Relaxed structures from a DFT study of H on As's site in Ga7AlAs8 (F-43m)

They can include metastable forms and reference structures, such as a clean host or a free molecule. Learned potentials proposed many of the starting structures, and made any amorphous part.

A periodic cell (Al4As31Ga28H, charge +2), relaxed in r2SCAN:
64
Lattice="0 11.3396 0 -11.3396 0 0 0 0 11.3396" pbc="T T T"
Al -11.3 5.663 0.032
Ga -8.514 8.489 0.001
As -7.118 1.375 1.397
As -1.391 1.433 1.408
As -4.212 4.29 1.377
As -7.025 7.103 1.407
As -1.402 7.083 1.406
As -9.919 9.914 1.413
As -4.217 9.943 1.39
As -9.824 4.26 1.51
Ga -5.375 2.554 2.544
Ga -11.33 2.852 2.837
Ga -2.803 5.683 2.837
Ga -11.331 8.497 2.819
Ga -5.612 8.531 2.805
Ga -2.78 11.324 2.811
Ga -8.42 5.794 2.893
Ga -8.487 11.281 2.852
As -9.956 1.358 4.229
As -1.416 4.246 4.247
As -4.256 7.077 4.221
As -7.081 9.879 4.249
As -4.226 1.373 4.286
H -7.041 5.163 4.272
As -9.913 7.105 4.298
As -1.421 9.885 4.256
Al -5.81 5.727 5.514
Ga -2.838 2.858 5.67
Ga -0.02 5.668 5.652
Ga -8.523 8.538 5.716
Ga -2.848 8.481 5.67
Ga -5.684 11.281 5.654
Al -0.049 11.307 5.693
Ga -8.796 2.52 5.965
As -4.364 4.269 6.968
As -7.051 1.366 7.12
As -1.437 1.43 7.086
As -9.942 4.281 7.106
As -7.109 7.086 7.072
As -1.419 7.079 7.08
As -9.942 9.94 7.116
As -4.245 9.913 7.084
Ga -2.884 5.67 8.441
Ga -0.025 2.822 8.524
Ga -5.658 2.857 8.496
Ga -8.485 5.676 8.518
Ga -5.661 8.494 8.486
Ga -0.002 8.491 8.514
Ga -2.833 11.338 8.502
Ga -8.521 11.316 8.558
As -9.926 1.431 9.944
As -4.253 1.424 9.904
As -7.083 4.246 9.915
As -1.416 4.278 9.904
As -9.919 7.07 9.927
As -4.244 7.087 9.904
As -7.084 9.89 9.924
As -1.411 9.922 9.915
Ga -2.8 2.824 11.295
Ga -8.497 2.855 11.338
Ga -5.668 5.671 11.298
Ga -2.817 8.501 11.323
Ga -11.338 11.332 11.336
Al -5.65 11.318 11.303

A periodic cell (Al4As31Ga28H), relaxed in r2SCAN with forces of up to 0.18 eV/Å left:
64
Lattice="0 11.3396 0 -11.3396 0 0 0 0 11.3396" pbc="T T T"
Al -5.672 0.059 0.036
As -7.025 7.135 1.347
As -1.395 1.433 1.408
As -9.93 4.227 1.377
As -4.2 4.298 1.359
As -1.39 7.125 1.377
As -4.239 9.94 1.396
As -9.875 9.972 1.421
As -6.998 1.594 1.527
Ga -8.619 5.855 2.607
Ga -2.84 0.037 2.813
Ga -8.446 0.089 2.825
Ga -2.819 5.724 2.786
Ga -11.325 8.549 2.792
Ga -5.621 8.514 2.837
Ga -11.334 2.845 2.86
Ga -5.666 3.286 3.049
As -4.278 1.492 4.22
As -1.435 4.264 4.232
As -7.072 9.938 4.222
As -1.416 9.941 4.244
As -9.866 1.481 4.278
As -4.314 7.002 4.251
As -9.915 7.087 4.26
H -7.49 3.991 5.261
Al -5.853 5.256 5.268
Ga -5.664 0.033 5.633
Ga -2.864 8.481 5.618
Al -11.303 0.014 5.657
Ga -2.817 2.805 5.669
Ga -0.016 5.646 5.66
Ga -8.458 8.503 5.656
Ga -8.512 2.876 5.816
As -7.051 6.931 6.896
As -4.319 4.218 6.98
As -4.253 9.927 7.037
As -7.084 1.389 7.111
As -1.395 1.403 7.087
As -9.99 4.26 7.144
As -1.427 7.097 7.051
As -9.902 9.909 7.068
Ga -2.885 5.667 8.411
Ga -5.674 8.446 8.381
Ga -5.658 2.825 8.49
Ga -0.02 2.823 8.536
Ga -8.5 5.696 8.451
Ga -11.337 8.506 8.479
Ga -8.504 11.322 8.506
Ga -2.839 11.334 8.483
As -9.903 1.416 9.931
As -4.244 1.413 9.917
As -7.085 4.269 9.881
As -1.452 4.263 9.886
As -9.906 7.104 9.9
As -4.248 7.103 9.857
As -7.05 9.923 9.889
As -1.404 9.934 9.898
Ga -11.327 0.004 11.334
Ga -8.449 2.83 11.328
Ga -2.821 2.834 11.319
Ga -5.633 5.668 11.272
Al -0.009 5.693 11.29
Ga -2.831 8.523 11.296
Ga -8.504 8.553 11.295

A periodic cell (Al4As31Ga28H, charge -2), relaxed in r2SCAN with forces of up to 0.20 eV/Å left:
64
Lattice="0 11.3396 0 -11.3396 0 0 0 0 11.3396" pbc="T T T"
Ga -11.308 0.005 0.008
Al -11.336 5.666 0.011
Al -5.666 0.026 0.074
Ga -8.432 2.839 0.066
As -1.368 1.419 1.442
As -4.223 4.208 1.407
As -7.06 7.124 1.365
As -1.42 7.094 1.416
As -4.239 9.894 1.432
As -9.885 9.956 1.44
As -9.874 4.281 1.465
As -6.969 1.56 1.573
Ga -2.863 5.671 2.824
Ga -8.546 5.879 2.822
Ga -0.041 8.569 2.821
Ga -2.817 11.333 2.835
Ga -8.453 0.074 2.855
Ga -11.273 2.829 2.894
Ga -5.629 8.446 2.873
Ga -5.597 3.18 3.227
H -7.551 5.342 3.961
As -4.214 1.38 4.265
As -9.772 1.528 4.337
As -1.43 4.227 4.256
As -4.413 6.868 4.31
As -10.024 7.153 4.261
As -7.075 9.902 4.251
As -1.434 9.929 4.284
Al -6.132 4.94 5.149
Ga -8.127 3.131 5.636
Ga -2.91 8.401 5.615
Al -11.26 0.031 5.655
Ga -2.812 2.769 5.711
Ga -0.005 5.625 5.685
Ga -8.491 8.462 5.675
Ga -5.652 11.32 5.685
As -7.07 6.876 6.9
As -4.359 4.197 6.966
As -7.064 1.381 7.115
As -1.363 1.38 7.123
As -9.903 4.226 7.088
As -1.439 7.061 7.077
As -9.895 9.91 7.097
As -4.248 9.862 7.079
Ga -2.904 5.61 8.421
Ga -5.704 8.383 8.4
Ga -11.296 2.841 8.517
Ga -5.62 2.772 8.51
Ga -8.513 5.676 8.477
Ga 0.001 8.49 8.489
Ga -8.472 11.332 8.518
Ga -2.824 11.298 8.501
As -7.074 4.231 9.902
As -1.416 4.251 9.899
As -4.266 7.045 9.889
As -9.92 7.086 9.931
As -7.049 9.905 9.911
As -1.397 9.907 9.931
As -9.872 1.427 9.961
As -4.213 1.373 9.96
Ga -2.791 2.829 11.338
Ga -5.654 5.619 11.338
Ga -8.496 8.534 11.317
Ga -2.844 8.484 11.313

A periodic cell (Al4As31Ga28H, charge -1, atomic moments summing to 0.5 μB), relaxed in r2SCAN with forces of up to 0.27 eV/Å left:
64
Lattice="0 11.3396 0 -11.3396 0 0 0 0 11.3396" pbc="T T T"
Al -5.67 0.068 0.013
Ga -8.464 2.891 0.047
Al -11.286 5.681 0.013
As -1.385 1.458 1.414
As -4.21 4.289 1.362
As -7.062 7.141 1.358
As -1.392 7.125 1.371
As -9.892 9.969 1.415
As -4.229 9.958 1.372
As -7.007 1.567 1.516
As -9.786 4.348 1.517
Ga -2.821 0.027 2.803
Ga -8.453 0.07 2.829
Ga -11.28 2.895 2.827
Ga -2.825 5.725 2.785
Ga -11.325 8.534 2.804
Ga -5.627 8.52 2.786
Ga -5.627 3.173 3.045
Ga -8.175 5.726 3.043
As -4.243 1.442 4.238
As -1.426 4.268 4.222
As -4.359 6.989 4.221
As -9.909 7.109 4.235
As -7.08 9.922 4.222
As -1.432 9.922 4.247
As -9.89 1.461 4.271
Al -6.092 5.251 5.016
H -7.491 3.861 5.193
Ga -5.669 0.006 5.632
Ga -0.003 5.681 5.631
Ga -2.901 8.45 5.604
Al -11.335 0.017 5.657
Ga -2.834 2.835 5.668
Ga -8.515 8.515 5.667
Ga -8.533 2.823 5.814
As -4.403 4.275 6.878
As -7.075 6.947 6.877
As -1.438 7.094 7.043
As -4.259 9.91 7.044
As -7.082 1.372 7.116
As -1.406 1.429 7.09
As -9.981 4.27 7.12
As -9.921 9.946 7.09
Ga -5.652 2.862 8.448
Ga -8.494 5.706 8.448
Ga -2.913 5.656 8.378
Ga -5.699 8.436 8.379
Ga -8.507 0.002 8.534
Ga -0.01 2.841 8.536
Ga -0.009 8.509 8.475
Ga -2.842 11.338 8.474
As -4.247 1.436 9.891
As -7.083 4.274 9.883
As -1.431 4.287 9.896
As -9.915 7.106 9.897
As -4.262 7.089 9.851
As -7.062 9.923 9.895
As -1.407 9.943 9.898
As -9.895 1.455 9.96
Ga -11.329 0.022 11.336
Ga -2.817 2.844 11.305
Ga -5.659 5.689 11.302
Ga -8.505 8.54 11.305
Ga -2.837 8.515 11.28

A periodic cell (Al4As31Ga28H, charge +1, atomic moments summing to 0.5 μB), relaxed in r2SCAN:
64
Lattice="0 11.3396 0 -11.3396 0 0 0 0 11.3396" pbc="T T T"
Al -11.312 5.656 0.042
Ga -11.338 11.333 0.001
As -7.13 1.359 1.399
As -1.391 1.429 1.423
As -4.234 4.274 1.399
As -7.042 7.114 1.399
As -1.417 7.072 1.42
As -9.924 9.915 1.424
As -4.227 9.927 1.406
As -9.818 4.265 1.516
Ga -5.403 2.535 2.575
Ga -11.338 8.492 2.825
Ga -5.632 8.519 2.825
Ga -2.788 11.317 2.82
Ga -11.3 2.827 2.853
Ga -2.819 5.669 2.856
Ga -8.389 5.785 2.911
Ga -8.526 11.307 2.883
As -1.407 4.239 4.25
H -7.06 5.239 4.163
As -4.277 7.06 4.243
As -9.916 1.405 4.279
As -4.234 1.355 4.305
As -9.922 7.088 4.293
As -7.092 9.885 4.256
As -1.413 9.893 4.269
Al -5.851 5.685 5.513
Al -0.016 0.001 5.688
Ga -8.445 2.843 5.666
Ga -2.836 2.853 5.672
Ga -0.001 5.643 5.684
Ga -8.533 8.527 5.706
Ga -2.848 8.475 5.673
Ga -5.707 11.285 5.696
As -4.373 4.253 6.974
As -7.084 1.383 7.107
As -1.436 1.424 7.093
As -9.915 4.239 7.086
As -7.131 7.064 7.073
As -1.42 7.07 7.082
As -9.946 9.933 7.113
As -4.25 9.899 7.092
Ga -2.888 5.662 8.445
Ga -5.671 2.818 8.489
Ga -0.002 2.827 8.504
Ga -8.53 5.66 8.513
Ga -5.669 8.473 8.486
Ga -0.005 8.49 8.513
Ga -8.517 11.334 8.524
Ga -2.836 11.333 8.507
As -9.926 1.424 9.94
As -4.255 1.414 9.92
As -7.086 4.243 9.909
As -1.421 4.265 9.907
As -9.933 7.071 9.94
As -4.251 7.074 9.912
As -7.093 9.891 9.91
As -1.416 9.917 9.922
Ga -2.805 2.819 11.314
Ga -8.499 2.854 11.337
Ga -5.681 5.665 11.311
Ga -8.518 8.501 11.335
Ga -2.824 8.494 11.33
Al -5.656 11.301 11.309

A periodic cell (Al4As31Ga28H), relaxed in r2SCAN with forces of up to 0.22 eV/Å left:
64
Lattice="0 11.3396 0 -11.3396 0 0 0 0 11.3396" pbc="T T T"
Ga -2.862 2.857 0.017
Ga -5.702 5.665 0.009
Al -0.04 5.652 0.008
Ga -2.88 8.431 0.042
Al -5.646 11.328 0.003
As -10.077 9.987 1.232
As -1.429 1.394 1.349
As -7.083 1.409 1.4
As -9.917 4.256 1.4
As -4.271 4.272 1.434
As -1.44 7.05 1.441
As -7.109 7.114 1.412
As -4.267 9.896 1.43
Ga -8.566 0 2.751
Ga -11.332 2.812 2.785
Ga -5.671 2.826 2.832
Ga -8.504 5.678 2.823
Ga -5.678 8.509 2.848
Ga -0.002 8.528 2.763
Ga -2.835 11.335 2.803
Ga -2.847 5.671 2.863
As -9.92 1.414 4.227
As -4.237 1.411 4.247
As -1.415 4.232 4.236
As -7.074 4.266 4.239
As -9.923 7.122 4.217
As -1.406 9.927 4.223
As -7.079 9.958 4.241
As -4.255 7.107 4.28
Al -0.015 0.023 5.636
Ga -8.482 2.834 5.636
Ga -11.316 5.674 5.621
Ga -8.469 8.509 5.63
Ga -2.829 2.833 5.667
Al -5.665 5.675 5.676
Ga -2.835 8.558 5.675
Ga -5.587 11.336 5.726
As -9.881 4.291 7.044
As -9.878 9.98 7.043
As -7.056 1.423 7.073
As -1.378 1.448 7.071
As -4.237 4.257 7.083
As -7.055 7.125 7.083
As -1.446 7.075 7.074
As -4.07 9.987 7.238
Ga -11.116 8.337 8.286
Ga -11.285 2.872 8.445
Ga -8.464 0.031 8.51
Ga -5.616 2.809 8.5
Ga -8.455 5.676 8.478
Ga -2.84 5.656 8.543
Ga -5.602 8.529 8.502
Ga -2.418 0.009 8.797
As -9.911 1.446 9.882
As -4.194 1.384 9.938
As -7.074 4.228 9.918
As -1.406 4.229 9.91
As -4.282 7.05 9.944
As -7.061 9.927 9.909
As -9.913 7.069 9.954
H -1.961 9.319 10.457
Ga -0.294 0.004 10.92
Ga -8.502 2.83 11.334
Ga -8.517 8.559 11.334

A periodic cell (Al4As31Ga28H, charge -2), relaxed in r2SCAN with forces of up to 0.27 eV/Å left:
64
Lattice="0 11.3396 0 -11.3396 0 0 0 0 11.3396" pbc="T T T"
Al -0.001 5.658 0.047
Ga -8.441 8.438 0.041
Al -5.677 11.32 0.024
As -1.371 1.208 1.23
As -7.099 1.412 1.421
As -9.906 4.212 1.414
As -4.214 4.232 1.408
As -7.012 7.036 1.444
As -1.423 7.079 1.422
As -9.933 9.831 1.388
As -4.224 9.912 1.389
Ga -2.838 0 2.793
Ga -0.011 2.738 2.753
Ga -5.658 2.835 2.823
Ga -8.488 5.643 2.837
Ga -2.792 5.658 2.837
Ga -11.325 8.432 2.847
Ga -5.611 8.515 2.825
Ga -8.562 11.326 2.782
As -4.238 1.423 4.25
As -7.117 9.914 4.196
As -1.413 9.908 4.237
As -9.956 1.383 4.253
As -7.075 4.238 4.267
As -1.4 4.22 4.267
As -9.895 7.056 4.292
As -4.222 7.068 4.271
Ga -5.723 0.01 5.605
Ga -8.537 2.836 5.659
Ga -2.81 2.819 5.7
Al -5.654 5.668 5.681
Ga -0.005 5.713 5.747
Ga -8.471 8.501 5.673
Ga -2.812 8.506 5.697
Al -0.014 11.301 5.692
As -4.332 9.927 7.005
As -7.087 1.446 7.069
As -1.446 1.354 7.131
As -9.956 4.222 7.125
As -4.217 4.284 7.102
As -7.071 7.072 7.11
As -9.878 9.924 7.078
As -1.349 7.263 7.255
Ga -8.496 0.028 8.498
Ga -5.685 2.887 8.493
Ga -8.53 5.675 8.51
Ga -2.807 5.736 8.53
Ga -5.631 8.496 8.528
Ga -2.971 11.313 8.488
Ga 0 2.755 8.561
Ga -11.273 8.886 8.849
H -2.486 10.238 9.523
As -4.327 1.444 9.915
As -1.409 4.245 9.932
As -7.101 4.27 9.935
As -7.085 9.909 9.926
As -10.011 1.257 9.988
As -9.922 7.088 9.966
As -4.112 7.218 9.976
Ga -0.194 10.629 10.946
Ga -2.448 8.889 11.19
Ga -8.537 2.773 11.298
Ga -2.814 2.772 11.326
Ga -5.572 5.705 11.291

A periodic cell (Al4As31Ga28H, charge -4), relaxed in r2SCAN with forces of up to 0.34 eV/Å left:
64
Lattice="0 11.3396 0 -11.3396 0 0 0 0 11.3396" pbc="T T T"
Ga -2.804 2.835 0.014
Al -11.287 5.653 0.046
Ga -8.487 8.458 0.02
Al -5.63 11.291 0.041
As -4.096 9.858 1.29
As -7.077 1.395 1.425
As -1.377 1.396 1.38
As -9.884 4.199 1.44
As -4.237 4.285 1.397
As -7.025 7.074 1.418
As -1.374 7.13 1.359
As -9.912 9.909 1.396
Ga -2.844 0.006 2.776
Ga -5.642 2.837 2.814
Ga -0.015 2.801 2.839
Ga -8.475 5.667 2.829
Ga -2.766 5.718 2.78
Ga -11.28 8.45 2.829
Ga -5.589 8.581 2.763
Ga -8.518 11.303 2.831
As -4.241 7.086 4.222
As -7.101 9.886 4.239
As -1.4 9.914 4.225
As -9.946 1.37 4.285
As -4.254 1.402 4.258
As -7.074 4.231 4.261
As -1.423 4.245 4.254
As -9.887 7.054 4.299
Ga -5.725 11.329 5.638
Ga -8.518 2.814 5.678
Ga -2.814 2.812 5.678
Al -5.648 5.67 5.659
Ga -0.028 5.668 5.701
Ga -8.525 8.534 5.733
Ga -2.811 8.485 5.658
Al -11.333 11.26 5.73
As -4.303 9.918 7.021
As -7.123 1.384 7.114
As -1.433 1.366 7.121
As -9.94 4.222 7.114
As -4.253 4.235 7.086
As -7.071 7.064 7.093
As -1.381 7.134 7.113
As -10.026 9.807 7.21
Ga -5.694 2.835 8.51
Ga -8.506 5.659 8.529
Ga -2.843 5.717 8.486
Ga -5.616 8.455 8.532
Ga -8.582 11.295 8.529
Ga -2.93 11.325 8.495
Ga -11.328 2.767 8.564
Ga -0.317 8.705 8.961
H -2.493 10.207 9.504
As -4.286 1.441 9.936
As -7.089 4.239 9.938
As -1.401 4.269 9.92
As -9.907 7.064 9.936
As -7.068 9.902 9.928
As -10.027 1.277 10.024
As -4.093 7.201 9.979
Ga -2.136 8.949 10.9
Ga -0.346 10.896 11.133
Ga -5.598 5.73 11.242
Ga -8.524 2.763 11.296

A periodic cell (Al4As31Ga28H, charge -3, atomic moments summing to 0.6 μB), relaxed in r2SCAN with forces of up to 0.29 eV/Å left:
64
Lattice="0 11.3396 0 -11.3396 0 0 0 0 11.3396" pbc="T T T"
Ga -2.813 2.811 0.001
Ga -8.461 8.449 0.029
Al -5.644 11.302 0.022
Al -11.313 5.649 0.052
As -1.375 1.306 1.302
As -4.134 9.876 1.313
As -7.075 1.395 1.425
As -9.891 4.201 1.43
As -4.225 4.259 1.408
As -7.02 7.059 1.433
As -1.404 7.095 1.395
As -9.919 9.875 1.39
Ga -5.648 2.836 2.82
Ga -0.013 2.765 2.795
Ga -8.482 5.657 2.836
Ga -2.777 5.679 2.82
Ga -11.302 8.44 2.834
Ga -5.591 8.555 2.779
Ga -8.538 11.32 2.813
Ga -2.834 11.335 2.779
As -4.243 1.405 4.245
As -4.235 7.08 4.241
As -7.105 9.899 4.217
As -1.403 9.909 4.231
As -9.954 1.375 4.275
As -7.074 4.234 4.264
As -1.405 4.226 4.265
As -9.894 7.053 4.296
Ga -5.717 11.338 5.621
Ga -8.526 2.824 5.668
Ga -2.808 2.802 5.683
Al -5.649 5.667 5.666
Ga -0.022 5.695 5.733
Ga -8.505 8.521 5.707
Ga -2.814 8.495 5.674
Al -11.336 11.269 5.721
As -4.307 9.926 7.02
As -7.105 1.41 7.087
As -1.433 1.359 7.128
As -9.947 4.225 7.115
As -4.239 4.244 7.083
As -7.073 7.067 7.094
As -1.378 7.196 7.188
As -9.971 9.844 7.171
Ga -5.701 2.864 8.501
Ga -8.529 5.679 8.517
Ga -2.835 5.713 8.496
Ga -5.627 8.473 8.519
Ga -8.542 11.328 8.504
Ga -2.943 11.33 8.504
Ga -11.334 2.771 8.559
Ga -0.185 8.821 8.99
H -2.498 10.252 9.555
As -4.312 1.456 9.924
As -7.1 4.268 9.933
As -1.408 4.26 9.925
As -7.075 9.905 9.92
As -9.984 1.306 9.994
As -9.923 7.079 9.963
As -4.128 7.179 9.964
Ga -2.314 8.854 10.993
Ga -0.216 10.827 11.007
Ga -8.507 2.779 11.307
Ga -5.596 5.71 11.278

A periodic cell (Al4As31Ga28H, charge -1, atomic moments summing to 0.6 μB), relaxed in r2SCAN with forces of up to 0.12 eV/Å left:
64
Lattice="0 11.3396 0 -11.3396 0 0 0 0 11.3396" pbc="T T T"
Ga -5.644 5.634 -0.001
Ga -8.434 8.452 0.029
Al -5.696 11.334 0.013
As -1.339 1.226 1.22
As -1.44 7.156 1.334
As -7.096 1.424 1.426
As -9.934 4.248 1.402
As -4.205 4.225 1.411
As -7.034 7.043 1.45
As -9.891 9.884 1.375
As -4.279 9.923 1.418
Ga -8.519 0 2.822
Ga -11.338 2.756 2.757
Ga -5.651 2.836 2.828
Ga -8.509 5.655 2.836
Ga -2.794 5.695 2.8
Ga -11.338 8.504 2.797
Ga -2.807 11.335 2.773
Ga -5.637 8.495 2.854
As -4.22 1.411 4.225
As -7.077 4.249 4.248
As -1.397 4.25 4.24
As -9.933 7.087 4.246
As -7.093 9.911 4.243
As -1.411 9.919 4.237
As -9.946 1.394 4.255
As -4.213 7.074 4.27
Ga -5.652 0.004 5.64
Ga -8.515 2.84 5.647
Ga -2.806 2.815 5.674
Al -5.65 5.659 5.664
Ga -0.004 5.736 5.735
Ga -8.51 8.499 5.668
Ga -2.802 8.506 5.701
Al -0.017 11.326 5.693
As -7.052 1.443 7.048
As -1.464 1.342 7.146
As -9.937 4.244 7.09
As -4.215 4.266 7.082
As -7.092 7.067 7.067
As -9.902 9.939 7.09
As -4.268 9.908 7.078
As -1.346 7.271 7.262
Ga -8.46 0.028 8.456
Ga -5.647 2.849 8.489
Ga -0.007 2.795 8.497
Ga -8.517 5.676 8.496
Ga -2.806 5.716 8.501
Ga -5.683 8.487 8.49
Ga -2.845 11.198 8.652
Ga -11.284 8.897 8.88
As -9.899 1.392 9.895
As -4.284 1.41 9.939
As -7.093 4.247 9.917
As -1.411 4.247 9.912
As -4.279 7.073 9.914
As -7.084 9.918 9.911
As -9.9 7.1 9.953
H -2.571 9.872 9.965
Ga -11.298 10.934 10.911
Ga -2.86 8.641 11.194
Ga -8.511 2.826 11.334
Ga -2.8 2.778 11.326
Al -0.008 5.683 11.331

A periodic cell (Al4As31Ga28H, charge +1, atomic moments summing to 0.5 μB), relaxed in r2SCAN with forces of up to 0.18 eV/Å left:
64
Lattice="0 11.3396 0 -11.3396 0 0 0 0 11.3396" pbc="T T T"
Ga -8.468 2.852 0.007
Al -11.328 5.659 0.03
Ga -5.668 5.676 0.003
Al -5.664 11.303 0.009
Ga -11.11 0.218 0.168
As -4.169 9.893 1.334
As -7.069 1.408 1.41
As -1.446 1.431 1.417
As -9.904 4.242 1.422
As -4.256 4.257 1.419
As -7.083 7.09 1.415
As -1.406 7.07 1.425
As -9.913 9.893 1.433
Ga -8.487 0.019 2.846
Ga -5.67 2.839 2.831
Ga -8.498 5.677 2.837
Ga -2.843 5.68 2.833
Ga -5.621 8.506 2.791
Ga -0.026 8.496 2.847
Ga -2.839 11.307 2.823
Ga -11.316 2.847 2.851
As -4.248 1.407 4.231
As -7.087 4.255 4.247
As -7.074 9.905 4.235
As -9.922 1.411 4.264
As -1.411 4.281 4.252
As -9.925 7.096 4.252
As -4.259 7.082 4.255
As -1.419 9.928 4.258
Ga -5.683 0.014 5.647
Ga -2.843 2.856 5.627
Ga -8.504 2.847 5.662
Al -5.684 5.674 5.667
Ga 0 5.713 5.694
Ga -8.522 8.512 5.683
Ga -2.828 8.492 5.653
Al -11.321 11.316 5.672
As -1.366 1.467 7.046
As -7.091 1.419 7.079
As -4.259 4.246 7.066
As -9.917 4.28 7.08
As -7.091 7.1 7.087
As -1.435 7.13 7.135
As -9.977 9.899 7.14
As -4.269 9.894 7.076
Ga -3.013 0.227 8.271
Ga -5.684 2.853 8.485
Ga -0.004 2.897 8.506
Ga -8.533 5.719 8.504
Ga -2.862 5.668 8.483
Ga -5.687 8.497 8.528
Ga -8.502 11.32 8.473
Ga -0.16 8.614 8.677
As -9.885 1.463 9.867
As -7.093 4.281 9.915
As -1.42 4.286 9.92
As -4.26 7.073 9.911
As -7.095 9.929 9.921
As -4.262 1.425 9.953
As -9.975 7.12 9.95
H -1.587 9.059 10.09
Ga -2.719 8.452 11.228
Ga -2.828 2.878 11.324
Ga -8.495 8.493 11.326

A periodic cell (Al4As31Ga28H, charge +2), relaxed in r2SCAN with forces of up to 0.24 eV/Å left:
64
Lattice="0 11.3396 0 -11.3396 0 0 0 0 11.3396" pbc="T T T"
Ga -8.523 2.802 0.025
Ga -2.831 2.83 0.034
Ga -5.715 5.616 0.04
Al -0.022 5.611 0.01
Ga -8.504 8.502 0.035
Al -5.716 11.305 0.009
Ga -3.12 8.212 0.292
As -7.089 1.403 1.433
As -1.415 1.377 1.395
As -9.925 4.234 1.433
As -4.256 4.236 1.441
As -7.097 7.074 1.441
As -9.959 9.92 1.391
As -1.39 7.046 1.454
As -4.285 9.941 1.459
Ga -8.532 -0.001 2.824
Ga -2.817 0.004 2.848
Ga -11.333 2.796 2.827
Ga -8.51 5.651 2.849
Ga -11.327 8.513 2.845
Ga -5.679 2.823 2.851
Ga -2.854 5.638 2.879
Ga -5.69 8.47 2.881
As -1.42 9.909 4.25
As -9.928 1.401 4.266
As -4.252 1.403 4.257
As -7.092 4.24 4.262
As -1.411 4.225 4.255
As -9.928 7.08 4.257
As -4.263 7.063 4.286
As -7.104 9.918 4.253
Ga -2.83 8.501 5.647
Ga -5.686 0.007 5.664
Ga -8.506 2.826 5.667
Ga -2.85 2.838 5.665
Ga -11.326 5.647 5.665
Al -5.686 5.646 5.689
Ga -8.492 8.48 5.665
Al -0.015 11.318 5.65
As -7.092 1.41 7.095
As -1.374 1.434 7.077
As -9.92 4.242 7.094
As -4.257 4.239 7.098
As -7.089 7.076 7.101
As -1.461 7.06 7.096
As -4.271 9.87 7.093
As -9.897 9.957 7.074
Ga -3.064 0.242 8.284
Ga -11.089 8.27 8.283
Ga -8.497 0.015 8.531
Ga -11.312 2.837 8.532
Ga -5.686 2.836 8.504
Ga -8.495 5.647 8.505
Ga -2.834 5.614 8.531
Ga -5.713 8.501 8.534
As -9.937 1.393 9.941
As -7.112 4.219 9.943
As -1.425 4.219 9.936
As -4.299 7.03 9.91
As -7.114 9.906 9.936
As -4.285 1.416 9.982
As -9.918 7.048 9.982
H -0.96 10.393 10.291
Ga -0.061 11.279 11.258

A periodic cell (Al4As31Ga28H, charge +2), relaxed in r2SCAN:
64
Lattice="0 11.3396 0 -11.3396 0 0 0 0 11.3396" pbc="T T T"
Ga -5.71 5.613 0.011
Ga -8.483 8.465 0.006
Ga -3.158 8.211 0.279
As -1.418 1.31 1.297
As -7.099 1.421 1.399
As -4.25 4.228 1.408
As -9.943 4.251 1.398
As -7.083 7.063 1.429
As -1.401 7.07 1.426
As -9.915 9.882 1.393
As -4.315 9.947 1.438
Ga -8.519 0.018 2.807
Ga -5.689 2.837 2.821
Ga 0 2.789 2.772
Ga -2.859 5.647 2.846
Ga -8.525 5.659 2.83
Ga -0.009 8.526 2.84
Ga -2.825 11.335 2.815
Ga -5.703 8.477 2.878
As -9.94 1.411 4.229
As -4.252 1.419 4.213
As -7.098 4.256 4.236
As -1.401 4.26 4.23
As -9.938 7.096 4.239
As -7.131 9.919 4.241
As -1.435 9.923 4.24
As -4.253 7.075 4.268
Ga -5.696 0.02 5.609
Ga -8.52 2.844 5.631
Ga -2.858 2.87 5.614
Al -0.014 11.334 5.632
Al -5.691 5.666 5.661
Ga -0.001 5.723 5.695
Ga -8.531 8.497 5.671
Ga -2.829 8.507 5.659
As -7.077 1.444 7.043
As -1.393 1.46 7.038
As -9.931 4.264 7.064
As -4.245 4.275 7.065
As -7.103 7.089 7.072
As -4.305 9.893 7.055
As -9.928 9.968 7.071
As -1.418 7.192 7.175
Ga -3.126 0.295 8.205
Ga -8.487 0.038 8.449
Ga -5.688 2.878 8.464
Ga -0.003 2.87 8.497
Ga -8.522 5.682 8.478
Ga -2.826 5.676 8.49
Ga -5.737 8.521 8.509
Ga -11.256 8.626 8.597
As -9.927 1.418 9.866
As -4.309 1.435 9.947
As -7.129 4.243 9.908
As -1.437 4.254 9.906
As -4.32 7.049 9.882
As -9.933 7.087 9.945
As -7.138 9.925 9.904
H -0.48 9.931 9.903
Ga -11.257 11.228 11.206
Ga -8.532 2.825 11.338
Ga -2.826 2.83 11.321
Al -0.02 5.648 11.314
Al -5.734 11.314 11.313

A periodic cell (Al4As31Ga28H, charge +1, atomic moments summing to 0.5 μB), relaxed in r2SCAN:
64
Lattice="0 11.3396 0 -11.3396 0 0 0 0 11.3396" pbc="T T T"
Ga -8.495 2.87 0.017
Ga -5.681 5.679 0.009
Al -0.035 5.697 0.021
Ga -2.814 8.544 0.004
Al -5.662 11.331 0.018
Ga -11.105 0.26 0.29
As -7.086 1.427 1.409
As -4.267 4.244 1.409
As -9.935 4.28 1.412
As -7.117 7.093 1.411
As -1.438 7.087 1.447
As -4.274 9.925 1.443
As -1.478 1.443 1.48
As -9.919 9.884 1.473
Ga -5.684 2.847 2.838
Ga -8.515 5.679 2.843
Ga -2.866 5.667 2.84
Ga -5.695 8.499 2.838
Ga -8.488 0.038 2.859
Ga -11.333 2.887 2.863
Ga -0.057 8.495 2.879
Ga -2.88 11.313 2.881
As -4.303 7.062 4.25
As -9.927 1.444 4.254
As -4.275 1.431 4.268
As -7.101 4.26 4.257
As -1.443 4.27 4.283
As -9.937 7.095 4.265
As -7.098 9.926 4.275
As -1.441 9.93 4.286
Ga -2.891 8.482 5.638
Ga -5.677 0.017 5.686
Al 0 0.03 5.652
Ga -2.858 2.84 5.684
Ga -8.509 2.854 5.678
Al -5.703 5.664 5.692
Ga -0.003 5.687 5.688
Ga -8.522 8.507 5.681
As -7.097 1.424 7.099
As -1.399 1.43 7.08
As -9.936 4.267 7.103
As -4.268 4.254 7.099
As -7.109 7.101 7.102
As -1.481 7.099 7.091
As -4.266 9.891 7.091
As -9.936 9.969 7.079
Ga -0.124 8.632 8.424
Ga -2.714 11.225 8.429
Ga -5.638 2.797 8.508
Ga -0.033 2.869 8.509
Ga -8.562 5.727 8.513
Ga -2.875 5.672 8.527
Ga -5.686 8.496 8.525
Ga -8.497 11.335 8.512
H -1.402 9.993 8.94
As -4.164 1.311 9.921
As -9.924 1.443 9.904
As -7.094 4.265 9.914
As -1.434 4.273 9.935
As -4.262 7.102 9.938
As -10.05 7.192 9.927
As -7.091 9.933 9.934
Ga -2.847 2.838 11.32
Ga -8.517 8.512 11.319
